Computed values

compound, space group, system, functional, result
Cs₂FeCl₄, I4/mmm, -, SevenNet-l3i5 (machine-learned potential), elastic stiffness coefficient c44 0.95 GPa; Voigt-Reuss-Hill Poisson ratio ν_VRH 0.373
ordered Ge₀.₇₅Si₀.₂₅O₂, Cmmm, +1.5% biaxial strain in the (100) plane, DFT-PBE, conduction-band effective mass 0.24 m_0